DFT results

AlRhSc (space group Pnma, No. 62) by DFT-r2SCAN => ρ_calc 5.72 g/cm3, ΔE vs. competing phases 33 meV atom⁻¹, cohesive energy E_c 5.32 eV/atom, density of states at the Fermi level 0.58 per eV per atom
triclinic Ag₂Mo₂O₇, neutral vacant O site (Va_O) by DFT-r2SCAN => change in total cell magnetization due to one vacancy 0.00 μ_B
Co₁₂Mn₅Y₂ (space group R3̄m, No. 166) by DFT-r2SCAN => E_form of the lowest-energy stoichiometric antisite pair -0.41 eV
GeHfRh (space group Pnma, No. 62) by DFT-r2SCAN => net magnetic moment μ 0.00 μ_B/atom